Calculations on triclinic Y6P3TeSe2 (#2) with GGA-PBEsol yield a density of electronic states g(E) within roughly 0.4 eV on either side of the Fermi level of 0.319 states/eV per atom.
Calculations on Ni-site Ga (next to 2 Ag, 4 Cu, 4 Ni and 2 Sn) in orthorhombic Ni8AgCu4Sn3 (#47) (on 1 of 16 sublattice sites) with HISS yield a density of electronic states g(E) within roughly 0.4 eV on either side of the Fermi level of 0.291 states/eV per atom.
With r2SCAN+SOC, we obtain for a neutral Ti vacancy (site 5 of 5) in trigonal Ti5NbCN5 (#156) (48 atoms/cell) a density of electronic states g(E) within roughly 0.4 eV on either side of the Fermi level of 0.341 states/eV per atom.
Calculations on monoclinic Ag6ZnGa5 (#12) with DFT-LDA yield a density of electronic states g(E) within roughly 0.4 eV on either side of the Fermi level of 0.324 states/eV per atom.
Calculations on a neutral Ca antisite on the Mo site in tetragonal CaMo2Ge2C (#123) (24 atoms/cell) with r²SCAN yield a density of electronic states g(E) within roughly 0.4 eV on either side of the Fermi level of 0.426 states/eV per atom.
Calculations on Ni3AlZn2Ga (C2/m) with SCAN yield a density of electronic states g(E) within roughly 0.4 eV on either side of the Fermi level of 0.463 states/eV per atom.
Calculations on a neutral C vacancy in trigonal Ti2CF2 (#164) (35 atoms/cell) with r²SCAN yield a density of electronic states g(E) within roughly 0.4 eV on either side of the Fermi level of 0.434 states/eV per atom.
Calculations on W substituting for Mo (8-fold site) in V4Mo3Co (P4/mmm) (1 in 12) with N12 yield a density of electronic states g(E) within roughly 0.4 eV on either side of the Fermi level of 1.006 states/eV per atom, a spin polarization near the Fermi level of 7.90 %, a net magnetic moment of the simulation cell (spin only) of 4.071 μ_B and a max. atomic spin moment ms of 0.867 μ_B.
With r2SCAN+SOC, we obtain for a neutral Zn antisite on the Ti site (site 1 of 3) in orthorhombic Ti5Ru6Zn (#71) (24 atoms/cell) a density of electronic states g(E) within roughly 0.4 eV on either side of the Fermi level of 0.539 states/eV per atom.
Calculations on Al-site Ga in G-phase MnAl12 (on 1 of 24 sublattice sites) with OFR2 yield a density of electronic states g(E) within roughly 0.4 eV on either side of the Fermi level of 0.308 states/eV per atom.
With r²SCAN, we obtain for monoclinic Nb4Pd4Si3Ge (#6) a density of electronic states g(E) within roughly 0.4 eV on either side of the Fermi level of 0.535 states/eV per atom and a ΔE_mix vs. Pnma NbPdSi and Pnma NbPdGe of -0.530 meV/atom.
With optB88-vdW, we obtain for Zr-site Sn (site 1 of 4) in trigonal HfZr4TiN6 (#156) (on 1 of 16 sublattice sites) a density of electronic states g(E) within roughly 0.4 eV on either side of the Fermi level of 0.358 states/eV per atom.
With r2SCAN+rVV10, we obtain for a neutral Ru vacancy in tetragonal Cs2RuCl5Br (#107) (36 atoms/cell) a density of electronic states g(E) within roughly 0.4 eV on either side of the Fermi level of 0.295 states/eV per atom, a spin polarization near the Fermi level of -86.92 %, a net magnetic moment of the simulation cell (spin only) of 6 μ_B and a max. atomic spin moment ms of 1.587 μ_B.
With r2SCAN+SOC, we obtain for a neutral C vacancy (next to 6 V) in trigonal NbVC (#156) (36 atoms/cell) a density of electronic states g(E) within roughly 0.4 eV on either side of the Fermi level of 0.639 states/eV per atom.
With HSE, we obtain for Ti substituting for V in VMo3 (Fm-3m) (1 in 8) a density of electronic states g(E) within roughly 0.4 eV on either side of the Fermi level of 0.425 states/eV per atom.
With vdW-DF3-opt1, we obtain for Hf substituting for Ti in TiPdGe (P-62m) (16.7% Hf) a density of electronic states g(E) within roughly 0.4 eV on either side of the Fermi level of 0.591 states/eV per atom.
Calculations on a neutral C interstitial in Mg3Ni2Ga (Fd-3m) (24-atom cell) with mTASK yield a density of electronic states g(E) within roughly 0.4 eV on either side of the Fermi level of 0.373 states/eV per atom.
With GGA-PBEsol, we obtain for neutral N in an interstitial position in tetragonal Au5SiSb (#123) (28 atoms/cell) a density of electronic states g(E) within roughly 0.4 eV on either side of the Fermi level of 0.298 states/eV per atom.
Calculations on La-site Lu in cubic CaLaPdCu (#216) (on 1 of 8 sublattice sites) with HISS yield a density of electronic states g(E) within roughly 0.4 eV on either side of the Fermi level of 0.538 states/eV per atom.
Calculations on monoclinic Nb5PdSe8 (#6) (distant dopant pair) with r²SCAN yield a density of electronic states g(E) within roughly 0.4 eV on either side of the Fermi level of 0.395 states/eV per atom and a defect–defect interaction energy (negative if attractive) of 0.089 eV.
Calculations on monoclinic Hf2CoSi2 (#12) with HSE12s yield a density of electronic states g(E) within roughly 0.4 eV on either side of the Fermi level of 0.439 states/eV per atom.
With BLYP, we obtain for a neutral Cu vacancy (next to 8 Al, 5 Cu and 1 Ni) in tetragonal Ir2Ni3Cu3Al8 (#99) (32 atoms/cell) a density of electronic states g(E) within roughly 0.4 eV on either side of the Fermi level of 0.353 states/eV per atom.
Calculations on In-site Pb (site 3 of 3) in orthorhombic Ca2In8Sn (#65) (on 1 of 24 sublattice sites) with HSE yield a density of electronic states g(E) within roughly 0.4 eV on either side of the Fermi level of 0.443 states/eV per atom.
With r²SCAN, we obtain for P-site S in tetragonal CaNi4AsP2 (#123) (on 1 of 8 sublattice sites) a density of electronic states g(E) within roughly 0.4 eV on either side of the Fermi level of 0.604 states/eV per atom.
With GGA-PBEsol, we obtain for neutral B in an interstitial position in orthorhombic Ba3Mg4Au4 (#71) (33 atoms/cell) a density of electronic states g(E) within roughly 0.4 eV on either side of the Fermi level of 0.557 states/eV per atom.
Calculations on tetragonal TaW2Mo4 (#107) with BEEF-vdW yield a density of electronic states g(E) within roughly 0.4 eV on either side of the Fermi level of 0.485 states/eV per atom.
Calculations on Cu-site Mn in tetragonal TaCuAl6 (#123) (on 1 of 4 sublattice sites) with GGA-PBEsol yield a density of electronic states g(E) within roughly 0.4 eV on either side of the Fermi level of 0.482 states/eV per atom.
Calculations on Sr-site Rb in orthorhombic SrCuO2 (#63) (on 1 of 8 sublattice sites) with r²SCAN yield a density of electronic states g(E) within roughly 0.4 eV on either side of the Fermi level of 0.164 states/eV per atom.
With optB88-vdW, we obtain for Ga-site In in orthorhombic LaPd4Ga (#65) (on 1 of 6 sublattice sites) a density of electronic states g(E) within roughly 0.4 eV on either side of the Fermi level of 0.356 states/eV per atom.
Calculations on a neutral Ru antisite on the Cu site in hexagonal Ru2CoCu (#187) (36 atoms/cell) with SOGGA yield a density of electronic states g(E) within roughly 0.4 eV on either side of the Fermi level of 1.096 states/eV per atom, a spin polarization near the Fermi level of 11.79 % and a max. atomic spin moment ms of 1.286 μ_B.
With WC, we obtain for Si-site Sn in AlB2-type yttrium disilicide (on 1 of 16 sublattice sites) a density of electronic states g(E) within roughly 0.4 eV on either side of the Fermi level of 0.513 states/eV per atom.
With r2SCAN+SOC, we obtain for In-site Zn (next to 12 Cu, 3 Hf and 1 In) in monoclinic HfCu8In3 (#8) (on 1 of 9 sublattice sites) a density of electronic states g(E) within roughly 0.4 eV on either side of the Fermi level of 0.232 states/eV per atom.